DFT results

DFT-LDA gives a 2D sheet of V3GeSe8 (+2.4% in-plane biaxial strain) (remark: doubtful) a work function of 5.54 eV. GGA-PBEsol gives TiNbGe2Si2 [C2] (+1% uniaxial strain along [100]) a longest distance from Ge to its first shell of neighbours of 3.287 Å and a mean transverse strain of -0.160 %.